First-principles data

Q: What does B2GP-PLYP-D3(BJ)//ωB97X-D3(BJ) give for the gas-phase dissociation SbH2(tBu) → SbH2 + tBu (remark: not checked against measurements)?
A: The energy required to break the bond at T = 0 K is 2.05 eV.

Q: What does RPBE ΔSCF on r2SCAN+rVV10 geometries give for a C atom (bonded to 2 H, C and Al, and to Ru of the surface; one of 2 alike) of intact adsorbed AlEt3 on bare Ru(0001) (coverage 0.99 per nm²) (remark: its lab check passed, but had no case like this; partly dissociated, with a bond stretched by over 18%)?
A: The C 1s BE (vs. E_F, one-point calibration to experiment) is 284.03 eV.